We ran r2SCAN meta-GGA on an orthorhombic Sr-Sn compound SrSn5(010) slab (space group Immm) (10.4 Å film) (remark: doubtful: the k-mesh, or the interpolation on it, may be too coarse) and found that its WF is 3.9 eV.